Calculated properties

Task: estimate the HSE06 result for Pt_{Al} in AlN (ground-state configuration in each charge state) (remark: a doubtful electronic state; it may have changed its form; not checked against measurements).
Answer: ε(0/-1) − E_VBM at -2% biaxial (001) strain 2.929 eV

Task: estimate the HSE06 result for C_{Si}-F_{C} in 4H-SiC (ground-state configuration in each charge state) (remark: a charge isn't stable at this strain; not checked against measurements).
Answer: ε(+2/+1) − E_VBM at -2% biaxial (001) strain 1.667 eV

Task: estimate the HSE06 result for N_{O}-V_{In} in ZnGaInO₄ (space group No. 10) (cation-ordered phase, lowest-total-energy configuration at each defect charge) (remark: depends on the cell's size; the supercell may bias an open shell's anisotropy; it may have changed its form; a charge isn't stable at this strain; not checked against measurements).
Answer: ε(+2/+1) − E_VBM at -2% biaxial (001) strain 2.483 eV

Task: estimate the HSE06 result for Cu_{Zn}-V_{O} in ZnO (ground-state configuration in each charge state) (remark: it may have changed its form; not checked against measurements).
Answer: ε(+1/-1) − E_VBM at -2% biaxial (001) strain 1.787 eV